PET-MAD-S 1.6 (machine-learned potential) run on (10-10)-oriented NbCu2 surface (space group P63/mmc), d_slab = 8.4 Å finished: surface energy per unit area = 2.23 J/m2
PET-MAD-S 1.6 (machine-learned potential) run on (11-20)-oriented Au3Cu surface (space group R-3m), d_slab = 8.5 Å finished: surface energy per unit area = 1.20 J/m2
r2SCAN+D3(BJ)-ATM run on (110)-oriented ordered LaIn0.5Ga0.5 surface (space group Fm-3m), d_slab = 10.8 Å finished: surface energy per unit area = 0.96 J/m2
DFT-PBEsol run on (100)-oriented Ti2Si surface (space group I4/mcm), d_slab = 12.2 Å finished: surface energy per unit area = 2.90 J/m2
PET-OMat-S+D3(BJ) (machine-learned potential) run on (100)-oriented ordered Mg0.2Cd0.8S surface (space group I-4m2), d_slab = 6.2 Å finished: surface energy per unit area = 0.62 J/m2
DFT (LDA) run on MnCo4Ga5 (space group P4/mmm), (110) surface, 5.9 Å film (remark: doubtful: it includes the strain energy of another functional's geometry) finished: surface energy per unit area = 2.07 J/m2
BEEF-vdW run on (001)-oriented CaSe2O5 surface (space group C2/c), d_slab = 10.7 Å (remark: doubtful: it includes the strain energy of another functional's geometry) finished: surface energy per unit area = 0.26 J/m2
PET-OMat-S (machine-learned potential) run on (110)-oriented HfTa4Nb5 surface (space group P4/mmm), d_slab = 9.3 Å finished: surface energy per unit area = 1.94 J/m2
DFT-HSE06 run on MoCoGa (space group F-43m), (110) surface, 5.9 Å film (remark: doubtful: it includes the strain energy of another functional's geometry) finished: surface energy per unit area = 2.75 J/m2
DFT-PBEsol run on (010)-oriented Ag2Cu2TeO6 surface (space group C2/m), d_slab = 4.4 Å (remark: not the ground state) finished: surface energy per unit area = 0.77 J/m2
DFT-HSE06 run on La3Pt2NiSn3 (space group P-62m), (10-10) surface, 19.7 Å film (remark: doubtful: it includes the strain energy of another functional's geometry) finished: surface energy per unit area = 1.13 J/m2
DFT (LDA) run on (100)-oriented MoPt3 surface (space group I4/mmm), d_slab = 7.7 Å (remark: doubtful: it includes the strain energy of another functional's geometry) finished: surface energy per unit area = 2.85 J/m2
DFT-HSE06 run on (10-10)-oriented Zr3Pt2AuAl3 surface (space group P-62m), d_slab = 11.8 Å (remark: doubtful: it includes the strain energy of another functional's geometry) finished: surface energy per unit area = 2.15 J/m2
DFT (LDA) run on (101)-oriented NbSiSb surface (space group P4/nmm), d_slab = 13.3 Å (remark: doubtful: it includes the strain energy of another functional's geometry) finished: surface energy per unit area = 1.90 J/m2
DFT-r2SCAN run on (11-20)-oriented SrPdP surface (space group P-6m2), d_slab = 10.2 Å finished: surface energy per unit area = 1.12 J/m2
AM05 run on PdZn5 (space group Cmmm), (010) surface, 5.8 Å film (remark: doubtful: it includes the strain energy of another functional's geometry) finished: surface energy per unit area = 1.84 J/m2
DFT-PBEsol run on (001)-oriented SnS surface (space group P212121), d_slab = 13.9 Å finished: surface energy per unit area = 0.24 J/m2
DFT-PBEsol run on Sr3Au2Ga4 (space group C2/m), (001) surface, 16.9 Å film finished: surface energy per unit area = 0.53 J/m2
PET-OMat-S (machine-learned potential) run on (010)-oriented PtNiCu2Al6 surface (space group Cm), d_slab = 4.1 Å finished: surface energy per unit area = 1.29 J/m2
DFT-PBEsol run on Zr3Se4 (space group C2/m), (001) surface, 11.8 Å film finished: surface energy per unit area = 1.27 J/m2
PET-OMAD-S (machine-learned potential) run on (110)-oriented VPt4 surface (space group I4/m), d_slab = 8.7 Å finished: surface energy per unit area = 2.38 J/m2
DFT-HSE06 run on (110)-oriented V2Pd3 surface (space group I4/mmm), d_slab = 3.8 Å (remark: doubtful: it includes the strain energy of another functional's geometry) finished: surface energy per unit area = 2.02 J/m2
DFT-HSE06 run on V5MoMn4 (space group P4/mmm), (101) surface, 11.3 Å film (remark: doubtful: it includes the strain energy of another functional's geometry) finished: surface energy per unit area = 3.69 J/m2
DFT-PBEsol run on (010)-oriented Na2PtS2 surface (space group Immm), d_slab = 9.9 Å finished: surface energy per unit area = 0.52 J/m2
r2SCAN+D3(BJ) run on (10-10)-oriented CaC6 surface (space group R-3m), d_slab = 3.7 Å finished: surface energy per unit area = 2.28 J/m2
DFT-PBEsol run on (110)-oriented LaPt2SnP surface (space group P4/nmm), d_slab = 4.5 Å finished: surface energy per unit area = 1.00 J/m2
DFT-HSE06 run on Zr3Ti2Zn (space group P4/mmm), (110) surface, 6.4 Å film (remark: doubtful: it includes the strain energy of another functional's geometry) finished: surface energy per unit area = 1.63 J/m2
DFT-PBEsol run on (11-20)-oriented WRuNiSi3 surface (space group R3m), d_slab = 5.8 Å finished: surface energy per unit area = 2.06 J/m2
PET-MAD-S 1.6 (machine-learned potential) run on (11-20)-oriented TaWMo4Al2 surface (space group R-3m), d_slab = 4.4 Å finished: surface energy per unit area = 2.44 J/m2
DFT-PBEsol run on (0001)-oriented Te-I surface, d_slab = 15.9 Å finished: surface energy per unit area = 0.48 J/m2
BEEF-vdW run on (001)-oriented HfMoGe surface (space group Pnma), d_slab = 12.4 Å (remark: doubtful: it includes the strain energy of another functional's geometry) finished: surface energy per unit area = 2.19 J/m2
DFT-r2SCAN run on IrCo (space group R-3m), (10-11) surface, 4.5 Å film finished: surface energy per unit area = 2.53 J/m2